Computed values

Compound  Case  Functional  Remark  Result
amorphous In-Ga-Zn-O (In:Ga:Zn = 4:2:3)  O atom (bonded to 2 In and 1 Ga at 1.83 to 2.14 Å), defect-free, melt-quenched sample 2  r2SCAN  such values missed their lab check; a learned potential made the glass  ¹⁷O NMR quadrupolar coupling parameter C_Q 6.28 MHz; η (EFG) 0.25
O$_{2}$ adsorbate on Ir(111) precovered with acetylacetonate (acac) at an areal density of 1.9 nm⁻²  1.61 nm² cell, acac: acetylacetonate  r2SCAN+rVV10//rev-vdW-DF2  the same calculation in rev-vdW-DF2 missed its lab check on clean surfaces; an adsorbed state may be short-lived; the clean surface's cell may differ in width  E$_{ads}$ − E$_{ads}$(clean surface), positive if weaker -0.32 eV